First-principles data

According to LDA, NbWSSe3 (P3m1) (+1% biaxial strain in the (0001) plane, other dimensions held) has a density of states within about 0.2 eV of the Fermi level of 0.467 states/eV per atom.
According to PBEsol, GdAgGe (P$\bar{6}$2m) has a density of states within about 0.2 eV of the Fermi level of 0.156 states/eV per atom, a spin polarisation near the Fermi level of -3.75 % and a largest spin moment on one atom of 6.808 μB.
According to PW91, ZrVC$_2$ (R$\bar{3}$m) (-3.6% uniaxial strain along [11-20]) has a density of states within about 0.2 eV of the Fermi level of 0.450 states/eV per atom, a mean Fermi velocity of 3.926 10⁵ m/s, an energy relative to the unstrained cell of 19.90 meV/atom and a uniaxial stress, positive in tension of -16.09 GPa.
According to PBE, TiMo$_3$N$_4$ (P$\bar{6}$m2) (+1% biaxial strain in the (11-20) plane) has a density of states within about 0.2 eV of the Fermi level of 0.456 states/eV per atom, an energy relative to the unstrained cell of 4.158 meV/atom and a mean in-plane stress, positive in tension of 6.845 GPa.
At the PW91 level, VAl (P$\bar{6}$m2) shows a density of states within about 0.2 eV of the Fermi level of 0.713 states/eV per atom and a mean Fermi velocity of 3.539 10⁵ m/s.
At the r2SCAN level, Ru$_3$Ni$_2$ (Immm) shows a density of states within about 0.2 eV of the Fermi level of 1.344 states/eV per atom.
According to PBEsol, NbRh (P4/mmm) has a density of states within about 0.2 eV of the Fermi level of 0.808 states/eV per atom, a mean Fermi velocity of 6.171 10⁵ m/s, a shear modulus (Hill average) of 88.69 GPa, a Young's modulus (Hill average) of 237.5 GPa, an elastic constant C11 of 402.1 GPa and an elastic constant C12 of 134.3 GPa.
At the PBEsol level, FePdGeSi (P2$_1$) (remark: doubtful) shows a density of states within about 0.2 eV of the Fermi level of 0.281 states/eV per atom.
According to SCAN, ordered Si$_{0.5}$Sn$_{0.5}$ (Pm$\bar{3}$m) has a density of states within about 0.2 eV of the Fermi level of 0.502 states/eV per atom and a mean Fermi velocity of 15.35 10⁵ m/s.
At the LDA level, RuBiFe$_2$O$_6$ (R3) shows a density of states within about 0.2 eV of the Fermi level of 0.570 states/eV per atom, a spin polarisation near the Fermi level of -62.80 % and a largest spin moment on one atom of 3.384 μB.
At the r2SCAN level, Cr2SbTe (P-6m2) (-2.4% biaxial strain in the (0001) plane) shows a density of states within about 0.2 eV of the Fermi level of 0.300 states/eV per atom, a mean Fermi velocity of 4.300 10⁵ m/s, a spin polarisation near the Fermi level of 92.19 %, a largest spin moment on one atom of 3.642 μB, an energy relative to the unstrained cell of 9.980 meV/atom and a mean in-plane stress, positive in tension of -3.026 GPa.
At the PBE level, Fe (Im$\bar{3}$m) shows a density of states within about 0.2 eV of the Fermi level of 0.912 states/eV per atom, a mean Fermi velocity of 4.393 10⁵ m/s, a spin polarisation near the Fermi level of 41.12 % and a largest spin moment on one atom of 2.080 μB. In the lab, Fe (Im-3m) shows an ordered moment of 2.18 μB (for Fe, net of 3d and 4s parts, neutron diffraction).